Calculated properties

DFT-PBE run on IrCuAl4 [R-3m], Pt substituting for Ir, 1 in 4 finished: density of electronic states g(E) within roughly 0.4 eV on either side of the Fermi level = 0.372 states/eV per atom
hybrid DFT (HSE06) run on MgZnSi2N4 [Pc] finished: theoretical band gap = 4.80 eV